Calculations on Gd2BiO2 (gadolinium bismuth oxide) [I4/mmm, no. 139] with PBEsol yield a net magnetic moment of 2.79 μB/atom.
Calculations on Ga3NPSb [P3m1] (at 6 GPa) with MACE-MPA-0 (machine-learned potential) (remark: doubtful: it relaxed to a cell whose proportions differ from the given one's by over 8%) yield a lowest optical phonon at the zone centre (negative if imaginary) of 17.40 cm⁻¹.
Calculations on La2Al2O2Se3S [Pmc21] with PBEsol yield a formation energy of -2.19 eV/atom.
With r²SCAN, we obtain for intermetallic LaGa6Al [P4/mmm, no. 123] a resistivity from phonons at 300 K (in the basal plane) of 13.70 μΩ cm, a resistivity from phonons at 300 K (along c) of 74.78 μΩ cm, an electron-phonon coupling constant λ of 0.712 and an electrons' mean free path at 300 K of 6.491 nm.
Calculations on intermetallic Ag3CuPd2Sn2 [Amm2, no. 38] with SevenNet-0 (machine-learned potential) yield a shear modulus (Hill average) of 15.12 GPa, a Young's modulus (Hill average) of 43.17 GPa, a Poisson's ratio (Hill average) of 0.428, a longitudinal speed of sound in a polycrystal of 3.471 km/s, a transverse speed of sound in a polycrystal of 1.233 km/s and an elastic Debye temperature of 160.7 K.
Calculations on Y2IrAgC (yttrium iridium silver carbide) [P4/mmm, no. 123] with PET-OMat-S (machine-learned potential) yield a volume of 19.5 Å³/atom.
With HISS, we obtain for ScHfZnCd [P4mm] a density of states within about 0.2 eV of the Fermi level of 0.491 states/eV per atom and a mean Fermi velocity of 4.171 10⁵ m/s.
Calculations on InAlP2 [P-4m2] (at 1 GPa) with GFN1-xTB (tight binding) yield a lowest optical phonon at the zone centre (negative if imaginary) of 51.38 cm⁻¹.